wurtzite AlN, O atom occupying a N lattice site next to a B atom occupying an Al lattice site (O(N)–B(Al)), charge -1, C1 but nearly Cs symmetry, atom: the defect's B, with 3 N and 2 Al as neighbours
functional: DFT-r2SCAN
on-site force constant (stiffest axis, with all other atoms held): 20.0 eV/Å²
on-site force constant (middle axis, with all other atoms held): 14.8 eV/Å²
on-site force constant (softest axis, with all other atoms held): 13.3 eV/Å²